Calculated properties

hexagonal MnPdGe(10-10) surface (P-62m, hexagonal), film thickness 16.2 Å; PBEsol; average nearest-neighbor distance 2.537 angstrom; height difference between the highest and lowest nuclei in the film 14.44 angstrom; smallest interatomic separation 2.425 angstrom
orthorhombic IrRhO4 (Cmmm, orthorhombic); LDA (remark: doubtful: it includes the strain energy of another functional's geometry); ΔE_f -1.16 eV/atom
MgZn5S6 (Cm); HSE06; computed largest E_g near the Fermi energy 3.494 eV; computed occupied-unoccupied gap 3.494 eV
Ta3Mo3N4 (P4mm), (110) surface, 8.5 Å film; r2SCAN+rVV10; WF 3.58 eV
MgZnBrCl3, sheet; PBEsol; EA 3.33 eV
monoclinic HfZr2Nb3N6 (Pm, monoclinic), neutral hafnium-on-niobium antisite defect (site 1 of 3), 24-atom host supercell; PBEsol; mean density of states in a window of roughly ±0.4 eV centred on E_F 0.320 states/eV per atom
monoclinic TiSnPtSe6 (Cm, monoclinic), 2D form, 3-layer slab; PBE+D3(BJ); computed E_gap 0.49 eV
trigonal Ga3PAsSb (P3m1, trigonal), substitutional tin impurity at the gallium site (next to 1 As and 3 P), on 1 of 12 sublattice sites; PBE; a-axis lattice constant 4.178 angstrom; c 10.14 angstrom; average bond length at the dopant site (4 nearest neighbors) 2.647 angstrom; relative change in volume per atom 3.014 %